{"formula": "NbAlO4", "sg": "C2/c", "xc": "DFT-PBEsol", "⟨dNN⟩ (Al site, 8-fold coordination) [Å]": 2.182}